Simulation summary

We ran PBEsol ΔSCF on r²SCAN geometries on As on N's site next to F on N's site in wurtzite GaN (space group P63mc) (charge 0, atom: Ga with 2 N at 1.98 to 1.99 Å, 1 As at 2.33 Å, 1 Ga at 2.48 Å and 1 F at 2.57 Å, 2.3 Å from the defect) (remark: such values missed their lab check, which had only other elements) and found that its Ga 2p binding energy shift with respect to the pristine bulk is -0.60 eV.

We ran PBEsol ΔSCF on r²SCAN geometries on Sn on In's site in CuAu-I ordered InGaAs2 (space group P-4m2) (In and Ga in alternate (001) planes (the real alloy is mostly random), charge +1, atom: Ga with 4 As at 2.47 to 2.52 Å, 4.2 Å from the defect) (remark: such values missed their lab check, which had only other elements; one k-point can split like atoms by about 0.3 eV) and found that its Ga 2p binding energy shift with respect to the pristine bulk is 0.23 eV.